formula & space group & theory & formation energy [eV per atom] \\
\hline
Sr₄PBiO & I4mm & SCAN+rVV10 & -1.74 \\